We ran HISS on IrNi<sub>4</sub>Ag in P3m1 and found that its calculated electronic band gap is 0.00 eV.